First-principles data

[DFT-PBEsol] GaAl3Sb2As2 (Pm) (remark: without LO-TO splitting): top zone-centre optical mode = 347 cm^-1